InOCl (Pmmn) by HSE06+D3 => magnetic moment 0.0 μB/atom
BaMgH4 (Cmcm, #63) by rev-vdW-DF2 => magnetic moment 0.0 μB/atom
TlICl (I4/mmm) by r2SCAN+rVV10 => magnetic moment 0.0 μB/atom
Tl2Sr3Pb2F12 (C2/m, #12) by DFT-PBEsol => magnetic moment 0.0 μB/atom
YWTc2 (Fm-3m, #225) by r2SCAN+rVV10 => magnetic moment 0.0 μB/atom
Lu2Cu5Zn2S8 (Pm, #6) by DFT-PBEsol => magnetic moment 0.0 μB/atom
CaThF6 (P-6m2) by DFT (r2SCAN) => magnetic moment 0.0 μB/atom
RbNa2BO3 (Pmmn, #59) by DFT (r2SCAN) => magnetic moment 0.0 μB/atom
Ba3CaNd8Pd4O20 (Pnc2) by DFT (r2SCAN) (remark: 4f moments left out) => magnetic moment 0.0 μB/atom
SrZn2P2 (P-3m1, #164) by DFT (r2SCAN) => magnetic moment 0.0 μB/atom
Tl8Si3Te4Se6 (C2, #5) by r2SCAN+rVV10 => magnetic moment 0.0 μB/atom
SrCu (P63/mmc) by r2SCAN+rVV10 => magnetic moment 0.0 μB/atom